Ca incorporated on the Ga sublattice (CaGa) in GaN (charge -1, no free-carrier scattering, 1e20 defects/cm³, 300 K, relaxation-time approximation) was studied in PBEsol (partly with r2SCAN force constants) + T-matrix and Boltzmann transport (remark: the same calculation in r2SCAN missed its lab check on dopants that give free carriers; the defect's scattering is probably a little low), where its frequency below which phonons contribute 50% of κ$_{L}$ equals 2.5 THz and its mean free path below which phonons carry 50% of the heat equals 330 nm. the gas-phase formation of Ga(CH$_{3}$)$_{2}$I and CH$_{4}$ from Ga(CH$_{3}$)$_{3}$ and HI by protonolysis was studied in PW6B95-D3(BJ)//ωB97X-D3(BJ), where its ΔH$_{rxn}$ at 298 K equals -165.0 kJ/mol.